Calculations on the etch step (*O)3Si(OH) + HF(g) + HF(g) → (*O)3SiF + HF(g) + H2O(g) (HF replacing OH, with a second HF as the proton's relay) on a-SiO2 with 4.1 OH/nm² (Si site with initial Si–O bond lengths of 1.59, 1.61, 1.64 and 1.65 Å, cell area 1.45 nm²) with ωB97M-V//r2SCAN+rVV10 with a CCSD(T) cluster correction (remark: not checked against measurements; one patch of a glass that a learned potential made; one site of one small amorphous model; the surface is metastable, as it has a lower form) yield an E_coads of both molecules before reaction (negative if bound) of -1.24 eV, an energy of the separated products relative to the separated reactants of -0.19 eV, a ΔE_rxn (separated reactants → adsorbed products, before desorption) of -0.91 eV and an energy to desorb both gaseous products of 0.73 eV.